Relaxed structures from a DFT study of one impact of a neutral 25 eV Ar atom on Si(111), with one H on each top Si atom, after 5.2 exchanges per nm² of H for Br; incident along the normal, on a line that passes 0.73 Å from Br 2.2 Å above the top and 0.72 Å from Si at the top

They can include metastable forms, forms that only their symmetry keeps from distorting, and reference structures, such as a clean host or a free molecule. Many lattices were held, and may come from another functional. Learned potentials proposed many of the starting structures, and made any amorphous part.

A slab (6 Br, 12 H and 72 Si atoms), relaxed in r2SCAN with the first 27 atoms held:
90
Lattice="-5.7655 9.9861 0 -5.7655 -9.9861 0 0 0 27.9" pbc="T T F"
H -5.766 -5.548 2
H -7.687 -2.219 2
H -3.844 -2.219 2
H -9.609 1.11 2
H -5.766 1.11 2
H -1.922 1.11 2
H -7.687 4.438 2
H -3.844 4.438 2
H -5.766 7.767 2
Si -5.766 -5.548 3.496
Si -7.687 -2.219 3.496
Si -3.844 -2.219 3.496
Si -9.609 1.11 3.496
Si -5.766 1.11 3.496
Si -1.922 1.11 3.496
Si -7.687 4.438 3.496
Si -3.844 4.438 3.496
Si -5.766 7.767 3.496
Si -3.844 -6.657 4.28
Si -5.766 -3.329 4.28
Si -1.922 -3.329 4.28
Si -7.687 0 4.28
Si -3.844 0 4.28
Si 0 0 4.28
Si -5.766 3.329 4.28
Si -1.922 3.329 4.28
Si -3.844 6.657 4.28
Si -5.765 -9.984 6.626
Si -3.843 -6.655 6.625
Si -9.609 -3.327 6.629
Si -5.767 -3.325 6.631
Si -1.922 -3.327 6.625
Si -7.687 0.002 6.63
Si -3.846 0.003 6.631
Si -5.765 3.33 6.629
Si -1.924 3.332 6.631
Si -5.766 -7.767 7.407
Si -7.69 -4.438 7.42
Si -3.844 -4.439 7.407
Si -9.61 -1.111 7.414
Si -5.768 -1.109 7.42
Si -1.922 -1.11 7.407
Si -7.688 2.218 7.415
Si -3.846 2.219 7.42
Si -5.766 5.547 7.415
Si -5.765 -7.765 9.755
Si -7.689 -4.435 9.775
Si -3.843 -4.437 9.754
Si -9.61 -1.108 9.768
Si -5.767 -1.106 9.775
Si -1.921 -1.108 9.755
Si -7.688 2.221 9.768
Si -3.846 2.222 9.775
Si -5.766 5.549 9.768
Si -5.764 -5.55 10.538
Si -3.843 -2.221 10.538
Si -9.612 1.11 10.547
Si -1.921 1.108 10.538
Si -7.691 4.439 10.546
Si -5.769 7.767 10.547
Si -7.688 -2.22 10.564
Si -5.767 1.109 10.565
Si -3.845 4.438 10.564
Si -5.751 -5.554 12.889
Si -7.687 -2.218 12.93
Si -3.829 -2.225 12.889
Si -9.625 1.12 12.897
Si -5.765 1.11 12.931
Si -1.907 1.103 12.888
Si -7.704 4.449 12.896
Si -3.843 4.439 12.93
Si -5.781 7.777 12.897
Si -7.671 -6.667 13.653
Si -5.749 -3.339 13.653
Si -7.708 0.01 13.667
Si -3.828 -0.01 13.653
Si -9.607 3.326 13.688
Si -5.786 3.339 13.667
Si -7.685 6.655 13.688
Si -3.865 6.667 13.667
Si -5.763 9.983 13.687
H -3.85 -6.654 15.178
H -1.928 -3.325 15.178
H -0.006 0.003 15.178
Br -7.559 -6.73 15.887
Br -5.637 -3.402 15.887
Br -3.716 -0.074 15.887
Br -7.81 0.074 15.901
Br -5.889 3.402 15.901
Br -3.967 6.73 15.901

A slab after an impact (6 Br, 12 H and 72 Si atoms), relaxed in r2SCAN with the first 27 atoms held:
90
Lattice="-5.7655 9.9861 0 -5.7655 -9.9861 0 0 0 27.9" pbc="T T F"
H -5.766 -5.548 2
H -7.687 -2.219 2
H -3.844 -2.219 2
H -9.609 1.11 2
H -5.766 1.11 2
H -1.922 1.11 2
H -7.687 4.438 2
H -3.844 4.438 2
H -5.766 7.767 2
Si -5.766 -5.548 3.496
Si -7.687 -2.219 3.496
Si -3.844 -2.219 3.496
Si -9.609 1.11 3.496
Si -5.766 1.11 3.496
Si -1.922 1.11 3.496
Si -7.687 4.438 3.496
Si -3.844 4.438 3.496
Si -5.766 7.767 3.496
Si -3.844 -6.657 4.28
Si -5.766 -3.329 4.28
Si -1.922 -3.329 4.28
Si -7.687 0 4.28
Si -3.844 0 4.28
Si 0 0 4.28
Si -5.766 3.329 4.28
Si -1.922 3.329 4.28
Si -3.844 6.657 4.28
Si -3.847 -6.644 6.614
Si -9.603 -3.337 6.631
Si -5.771 -3.331 6.633
Si -11.522 0.005 6.645
Si -7.688 -0.018 6.633
Si -3.854 -0.008 6.64
Si -5.767 3.326 6.631
Si -1.925 3.318 6.637
Si -7.67 6.684 6.621
Si -5.754 -7.76 7.425
Si -7.691 -4.457 7.433
Si -3.82 -4.419 7.366
Si -9.605 -1.129 7.442
Si -1.924 -1.093 7.438
Si -7.706 2.207 7.372
Si -3.851 2.208 7.429
Si -5.764 5.546 7.413
Si -5.773 -1.127 7.457
Si -3.824 -4.336 9.695
Si -7.747 2.219 9.703
Si -5.741 -7.741 9.783
Si -7.702 -4.479 9.798
Si -9.602 -1.151 9.812
Si -5.82 -1.127 9.835
Si -1.925 -1.045 9.802
Si -3.875 2.196 9.789
Si -5.781 5.537 9.767
Si -5.696 -5.502 10.49
Si -5.857 1.122 10.517
Si -7.73 4.424 10.469
Si -5.805 7.763 10.535
Si -9.615 1.071 10.567
Si -1.902 1.185 10.609
Si -3.882 4.399 10.587
Si -7.706 -2.307 10.67
Si -3.841 -2.089 10.686
Si -5.131 -5.136 12.737
Si -3.731 -0.007 12.742
Si -3.874 -3.145 12.755
Si -7.621 4.257 12.8
Si -9.584 0.994 12.924
Si -5.814 1.002 12.857
Si -4.053 4.408 12.943
Si -5.949 7.847 12.869
Si -1.869 1.388 12.985
Si -7.801 -2.505 13.063
Si -4.132 6.656 13.644
Si -7.673 -0.213 13.706
Si -0.071 0.055 13.706
Si -5.85 3.149 13.667
Si -9.508 3.228 13.668
Si -7.581 6.399 13.653
Si -6.785 -4.451 14.136
Si -2.212 3.5 14.054
Br -4.32 -1.571 14.536
H -7.693 6.396 15.136
H -0.047 -0.005 15.196
H -9.551 3.326 15.153
Br -7.681 -0.092 15.943
Br -6.174 3.344 15.872
Br -4.174 6.671 15.895
Br -2.598 2.776 16.145
Br -5.956 -4.131 16.195
